Simulation summary

hexagonal GaN (P63mc) with Mn substituting for 2.78% of the Ga atoms (1.2×10²¹ cm⁻³), ordered neutral dopants, r2SCAN lattice parameters of the pristine host, site symmetry 3m, spin-orbit coupling neglected by HSE06 on r2SCAN geometries (remark: not checked against measurements) → Mn contribution to the conduction band minimum 0.4 %, minority-minus-majority spin splitting of the conduction band minimum (CBM) 0.019 eV